Computed values

r²SCAN+rVV10 predicts that a (10$\bar{1}$0)-oriented surface of CsMo$_3$Te$_3$ (No. 176) has an E$_{vac}$ − E$_F$ of 2.87 eV.